Crystal; Functional; Remark; Iridium-chlorine distance in the activated complex (bond being broken) [angstrom]; Transition-state Cl–Si distance for the bond being formed [angstrom]; Magnitude of the TS imaginary frequency with the slab atoms held fixed [cm^-1]; net Bader charge of the adsorbate at the transition state [e]; Zero-point energy contribution to the forward activation barrier [eV]
reaction IrCl3* + Si* → IrCl2* + SiCl* on Si-terminated IrSi(011) (axes b < a < c); rev-vdW-DF2; "the surface itself rearranges; a lower path, on which other bonds change too, may exist; the path may not begin at the reactant's pose"; 2.33; 3.13; 26; -1.19; -0.01
the reaction IrCl(CO)3* + Si(CH3)3* → Ir(CO)3* + SiCl(CH3)3* on Ir(111); rev-vdW-DF2; -; 3.42; 2.56; 144; -0.19; -0.01